{"formula": "In2AsSb", "sg": "No. 99", "case": "input geometry: Pmm2, No. 25", "xc": "r2SCAN", "density [g/cm³]": 6.655, "mean distance to the nearest neighbour [Å]": 2.810, "lattice constant a [Å]": 5.741, "lattice constant c [Å]": 12.91, "shortest distance from In to another atom [Å]": 2.871}
{"formula": "NbMoO5", "sg": "I4mm", "xc": "CHGNet 0.3.0 (machine-learned potential)", "remark": "without LO-TO splitting", "highest zone-center phonon frequency [cm-1]": 887}